Computed values

According to PET-OMat-S+D3(BJ) (machine-learned potential), Ba3ZrSn2O9 [P4/mmm] has a volume of 15 Å³ per atom.
At the HSE06@PBE level, CsSrCl3 [Cmcm] (+0.75% biaxial strain in the (100) plane) shows a theoretical band gap of 6.8 eV.